Task: estimate the r2SCAN+U shifted to the HSE06 gap result for K2MoCl2F4 [C2/m, no. 12].
Answer: theoretical onset above band gap 2.33 eV, onset of direct absorption at 10 per μm 5.60 eV, direct absorption at 589 nm 0.00 per μm and efficiency of an ideal solar cell 0.5 μm thick by direct absorption 0.5 %

Task: estimate the r2SCAN+rVV10 shifted to the HSE06 gap result for Rb2TiSeS2 [P-1, no. 2].
Answer: theoretical onset above band gap 0.09 eV, onset of direct absorption at 10 per μm 3.29 eV, direct absorption at 589 nm 0.00 per μm and efficiency of an ideal solar cell 0.5 μm thick by direct absorption 11.9 %